According to r2SCAN with HSE06's shift, a-C₄₄Si₅₆ (density 2.342 g/cm³) (remark: a learned potential made the glass; this method failed a lab check: refractive index) has a refractive index at 633 nm of 3.020.